Simulation summary

BiCd2Sr4Sb3 in Cm by vdW-DF-cx (remark: doubtful: it includes the strain energy of another functional's geometry) => enthalpy of mixing ΔH_mix from the Cmc21 end members Sr2CdSb2 and Sr2CdBi2 0.039 meV per atom